DFT results

1. cyclo[CCCH₂CH₂CHCCH₂CH](ads) on Ir(211): rev-vdW-DF2 minimum bond length from adsorbed-species carbon to surface iridium 2.00 angstrom, longest C–C bond in the adsorbed species 1.54 angstrom